Simulation summary

Task: estimate the DFT (r2SCAN) result for the (100) surface of AgIn₄ (I4/m) (film 6.9 angstroms in thickness).
Answer: work function 4.22 eV

Task: estimate the vdW-DF-cx result for a (001)-cut slab of AsIrSb (roughly 9 angstroms thick, using the ordered phase's crystallographic axes, outermost arsenic atoms replaced by phosphorus).
Answer: work function 4.70 eV

Task: estimate the DFT (r2SCAN) result for the (001) surface of MnMo₂V₆ (C2/m) (film 12.6 angstroms in thickness).
Answer: work function 3.57 eV

Task: estimate the hybrid DFT (HSE06) result for the (110) surface of HfMn₂Ta (P4/mmm) (film 8.7 angstroms in thickness) (remark: doubtful).
Answer: work function 4.53 eV

Q: What does DFT-PBEsol give for a (001)-cut slab of GeMn₄S₈ (roughly 14 angstroms thick, using the ordered phase's crystallographic axes, outermost sulfur atoms replaced by selenium)?
A: The work function is 4.47 eV.

Q: What does hybrid DFT (HSE06) give for a (101) film of RuIrCu (about 10 Å thick)?
A: The work function is 4.64 eV.

Q: What does DFT-PBEsol give for the (10-10) surface of Mg₃Pd₂PtY₃ (P-62m) (film 19.0 angstroms in thickness)?
A: The work function is 3.19 eV.

Task: estimate the HISS result for the (010) surface of Ni₂P₃V₄ (Amm2) (film 15.7 angstroms in thickness).
Answer: work function 4.19 eV

Task: estimate the mBEEF result for the (110) surface of Ni₂Pd₂Zn₃ (R-3m) (film 10.5 angstroms in thickness).
Answer: work function 4.23 eV

Q: What does r2SCAN+rVV10 give for the (001) surface of B20 NiSi (P213) (8.9 Å film)?
A: The work function is 4.86 eV.
When NiSi (Pnma) is measured, the work function is 4.84 eV.

Q: What does DFT (r2SCAN) give for the (010) surface of Nb₄W₃ (Cm) (film 4.8 angstroms in thickness)?
A: The work function is 3.60 eV.

Task: estimate the DFT (r2SCAN) result for the (11-20) surface of GdPtP (P-6m2) (10.3 Å film).
Answer: work function 3.96 eV

Task: estimate the hybrid DFT (HSE06) result for the (010) surface of Al₄CoNi₄Ti (Cm) (film 4.1 angstroms in thickness).
Answer: work function 4.76 eV

Q: What does r2SCAN+SOC give for the (11-20) surface of As₂CaCu₂ (P-3m1) (film 8.0 angstroms in thickness)?
A: The work function is 4.24 eV.

Q: What does BEEF-vdW give for the (110) surface of Al₂CuIrRu₂ (P4/mmm) (film 8.4 angstroms in thickness)?
A: The work function is 4.95 eV.

Task: estimate the rVV10 result for the (100) surface of CaRh2GeP (I4mm) (8.0 Å film).
Answer: work function 4.21 eV